DFT results

| Compound | Space group | System | Theory | Remark | Result |
|---|---|---|---|---|---|
| AlN | P63mc | cleavage through a sheet of interstitial H in the (10-10) plane, wurtzite structure, 6.47 H per nm² or 1 per primitive cell of the plane, neutral cell, cut between atomic planes 1.79 Å apart, with Al and N outermost on both sides | PBEsol on rescaled r²SCAN geometries | not checked against measurements; may depend on the slab's thickness | change in relaxed cleavage energy per hydrogen atom (energy of segregation from the crystal to the cleaved surface, negative means embrittlement) -2.85 eV; relative change in relaxed work of separation with respect to the pure crystal -62.8 %; relaxed work of separation W_sep (both surfaces combined) 1.746 J m-2 |
| intermetallic Al5Mo | R-3c | - | r2SCAN | not checked against measurements | resistivity–mean free path product for transport along a, constant-λ approximation 22.3 ×10⁻¹⁶ Ω m²; ρλ along the c axis at constant λ 19.7 ×10⁻¹⁶ Ω m²; product of bulk resistivity and electron mean free path, averaged over current directions, with constant mean free path 21.4 ×10⁻¹⁶ Ω m² |
| reaction RuCp(CO)2* → RuCp(CO)* + CO* on Ru(10-15) | - | - | optB88-vdW//rev-vdW-DF2 | the same calculation in rev-vdW-DF2 missed its lab check | barrier height from the adsorbed reactant to the transition state 0.07 eV |
| a-HfO2 (6.7 OH/nm²) | - | reaction C6H12BO3* + H* → C6H13BO3 at a full inhibitor layer of pinacolborane (bound by HBpin + H* → BC6H12O2* + H2; 3.3 per nm²), simulation cell cross-section 1.19 nm² | transition-state theory on optB88-vdW//r²SCAN+rVV10 | r2SCAN+rVV10 missed its lab check on layers' densities and losses; one patch of a glass that a learned potential made; the loss may only thin the layer | lg(r_net / s⁻¹) per site, competing pathways excluded, T = 150 °C -8.7; lg(r_net / s⁻¹) per site, competing pathways excluded, T = 250 °C -3.5; lg(r_net / s⁻¹) per site, competing pathways excluded, T = 350 °C -0.1; lg(r_net / s⁻¹) per site, competing pathways excluded, T = 450 °C 2.4 |
| amorphous Ga-Zn oxide (Ga:Zn = 1:5) | - | Zn atom (neighbours O at 1.89, 1.91, 1.99 and 2.05 Å; nearest metal Zn at 2.85 Å; 6.27 Å from the defect) at an O vacancy holding one H (charge 0; as H on metal; the missing O was bonded to 1 Ga and 3 Zn; nearest metals Ga at 1.7 Å, Zn at 2.2 Å, Zn at 2.3 Å, Zn at 2.7 Å and Zn at 3.3 Å) | LAK on r²SCAN geometries | a learned potential made the glass; it may ionize in a larger cell; this form is never the stable one in HSE06 | s-orbital spin population in the atom's PAW sphere 0.003 electrons; on-site p spin magnetisation within the PAW radius 0.003 electrons; local d spin magnetization in the PAW sphere 0.002 electrons |
| SiH4 on Cl-precovered Rh(111) (6.0 Cl/nm²) | - | cell cross-section 1.01 nm^2 | RPBE//rev-vdW-DF2 | the same calculation in rev-vdW-DF2 missed its lab check on clean surfaces; a pose with a barely broken bond is lower; an adsorbed state may be short-lived; it may split as it lands | energy of adsorption (negative = exothermic) -0.53 eV |
| the reaction SiHCl3* → SiHCl2* + Cl* on Si-terminated C54-TiSi2(111) | - | - | r²SCAN+rVV10//rev-vdW-DF2 | the same calculation in rev-vdW-DF2 missed its lab check; an adsorbed state has a lower form, perhaps behind a barrier; a pose with a barely broken bond is lower; a lower path, on which other bonds change too, may exist | barrier height from the adsorbed reactant to the transition state 0.72 eV |
| a-Al2O3 (7.2 OH/nm²) | - | reaction O-H* + AlMe2(OiPr) → O-AlMe(OiPr)* + CH4 (AlMe2(OiPr) = isopropoxodimethylaluminium) at a full inhibitor layer of (dimethylamino)trimethylsilane (bound by SiMe3(NMe2) + H* → SiC3H9* + C2H7N; 2.7 per nm²), less one molecule per cell,, simulation cell cross-section 1.11 nm² | HSE06-D3(BJ)//r²SCAN+rVV10 | not checked against measurements; one patch of a glass that a learned potential made; the slab has a lower form | E_TS relative to the separated reactants -1.65 eV; activation barrier relative to the adsorbed state 0.76 eV; transition-state destabilization by the inhibitor (positive if raised), inhibited minus uninhibited surface at their respective best sites 0.23 eV; E(adsorbed products) − E(separated reactants) -2.61 eV; ΔE_rxn (separated reactants → separated products) -3.61 eV |
| gas-phase dissociative electron attachment e⁻ + Mo(tBu)Cl5 → Mo(tBu)Cl4⁻ + Cl | - | - | B2GP-PLYP-D3(BJ)//ωB97X-D3(BJ) | not checked against measurements; the neutral has a lower form | thermochemical threshold at 0 K -1.82 eV |
| bare (111) face of platinum | - | reaction [C4H9S]* + MoO2Cl2 → Cl* + [C4H9S]MoO2Cl at a full inhibitor layer of butanethiol (bound by BuSH → C4H9S* + ½ H2; 5.4 per nm²), less one molecule per cell,, lateral cell area 1.67 nm², under 10 Pa of gas | transition-state theory on r²SCAN+rVV10 | not checked against measurements; from a constrained structure, not a true saddle; the adsorbed precursor is ionized, so this holds only at about one per cell; the products lie above the transition state; the separated products may be too high; the top may be a constrained point on the way into the layer; with estimated vibrations | lg(r_net / s⁻¹) per site, competing pathways excluded, T = 250 °C -6.9; lg(r_net / s⁻¹) per site, competing pathways excluded, T = 400 °C -4.1; lg(r_net / s⁻¹) per site, competing pathways excluded, T = 550 °C -2.4 |
| platinum silicide PtSi | Pnma | - | RPBE on rescaled r²SCAN geometries | - | bulk N(E_F) 0.243 states/(eV atom) |
| reaction Ir(EtCp)(cod)* → Ir(cyclo[C(CHCH3)CHCHCHCH])(cod)* + H* on Si-terminated IrSi(011) (axes b < a < c) | - | cod: 1,5-cyclooctadiene | harmonic transition-state theory on optB88-vdW//rev-vdW-DF2 | the same calculation in rev-vdW-DF2 missed its lab check on barriers; the barrier may be too low, as DFT didn't follow the whole path; the barrier may be far too high, as the path may not begin at the reactant's lowest pose | lg(k_fwd/s⁻¹) at 200 °C 3.1; lg(k_fwd/s⁻¹) at 300 °C 4.8; lg(k_fwd/s⁻¹) at 400 °C 6.0; log10 of the reverse rate constant in s⁻¹ at 300 °C, per site at unit coverages -3.9; log10 of the reactive sticking probability at 300 °C -1.3 |
| Mo(110)–Ir(111) contact (bcc Mo, fcc Ir) | - | lowest-energy of 3 small configurations, bottom to top, 14:15 surface-cell matching, strain up to 1.1%, close-packed rows rotated 11° between crystals, ~25% of atoms randomly swapped between the two interface planes | r2SCAN | the mixing is imposed, and needn't be stable | net Bader charge per unit area of the lower Mo 10.6 e/nm²; net Bader charge per unit area of the upper Ir -10.6 e/nm² |
| AlMeCl2 adsorbed on bare NiSi(010), in the setting Pnma, whose b is the shortest axis | - | coverage 0.89 per nm², reacted: split into AlCl2 (on Ni and Si) and CH3 (on Si), 1 Al-C bond opened | r²SCAN+rVV10 | not checked against measurements; the thin slab distorts; counts from the monomer, though the vapour can be largely dimers; the surface is metastable, as it has a lower form; other products may be lower | ΔE_ads, reactive, from the gas phase (exothermic < 0) -2.49 eV |
| clean Si(001)-2×1, with its top layer of Ge | - | reaction S (adatom) + Ge (top layer) → S (top layer) + Ge (adatom) (incorporation of an adatom), slab area 2.36 nm² per cell | r²SCAN+rVV10 | its k-points omit Γ, so the gap may be too wide | highest occupied level of the slab (with S as an adatom, relative to vacuum) -5.29 eV; lowest unoccupied level of the slab (with S as an adatom, relative to vacuum) -4.56 eV; highest occupied level of the slab (with S in the top layer, and the Ge atom that it displaced as an adatom nearby, relative to vacuum) -5.18 eV; lowest unoccupied level of the slab (with S in the top layer, and the Ge atom that it displaced as an adatom nearby, relative to vacuum) -4.45 eV |
| zinc in place of an tantalum atom in amorphous Ta4N5 | - | site average | r2SCAN | not checked against measurements; a learned potential made the glass; only 2 sites gave a value; sites were chosen for an easy hop of the host's atom | defect-pair binding energy with a neighbouring V_Ta (positive: attractive, negative: repulsive) -0.10 eV |
| MoF6 adsorbed at the bare (110) facet of NiAl | - | undissociated, 1.08 molecules/nm² | rev-vdW-DF2 | partly dissociated, with a bond stretched by over 18% | shortest Mo(adsorbate)-Ni(surface) bond length 2.44 Å |
| gas-phase reaction VO(OEt)3 → VO(OEt)2 + OEt | - | - | ωB97M(2)//PBE0-D3(BJ) | not checked against measurements | DH_298 (bond dissociation enthalpy) 378.1 kJ mol⁻¹ |
| SOCl2 on 2×1-reconstructed Si0.5Ge0.5(100) with both atoms of each dimer capped by one H | - | undissociated, 0.82 molecules/nm² | HSE06-D3//r²SCAN+rVV10 | not checked against measurements; one random arrangement of the alloy; at best metastable, as a reacted form is lower in r2SCAN+rVV10 | adsorption energy, defined as E(adsorbate/surface) − E(surface) − E(free adsorbate) -0.45 eV |
| TeI⁺ + H + 2e⁻ channel in electron ionization of gaseous TeHI | - | - | CCSD(T)//ωB97X-D3(BJ) | not checked against measurements | thermochemical threshold at 0 K 10.90 eV |
| reactant adduct of the vapor-phase abstraction step WCl6 + SiCl3 → WCl5 + SiCl4 | - | total electron spin 1/2 | r²SCAN-D4//ωB97X-D3(BJ) | not checked against measurements; strong spin-orbit coupling is left out | relative enthalpy at 298 K (vs. separated reactants) -9.5 kJ mol⁻¹ |
| hydroxylated monoclinic ZrO2(-111), with 4.5 bridging OH per nm² | - | band of the O-H stretch of OH bonded to two Zr (the higher in wavenumber of 2 such; one mode per cell) at the reacting site after the step O-H* + MoO2Cl2 → O-MoO2Cl* + HCl, 1.3 nm² cell | rev-vdW-DF2 | such values missed their lab check in r2SCAN+rVV10; the product may have lower forms | harmonic vibrational frequency 3703 cm-1 |
| H atom transfer from adsorbed CH3CHCH to the Si-terminated NiSi2(111) surface, leaving CH3CCH* | - | - | rev-vdW-DF2 | this method missed its lab check | barrier height from the adsorbed reactant to the transition state 1.35 eV |
| Sc2Ir5SiB2 | P4/mbm | r2SCAN-relaxed structure | HSE06 | - | ballistic conductance per unit area across the (001) plane 0.557 ×10¹⁵ S/m²; ballistic conductance per unit area across the (100) plane 0.163 ×10¹⁵ S/m²; ballistic conductance per unit area across the (110) plane 0.165 ×10¹⁵ S/m²; ballistic conductance per unit area across the (101) plane 0.528 ×10¹⁵ S/m²; ballistic conductance per unit area across the (111) plane 0.503 ×10¹⁵ S/m² |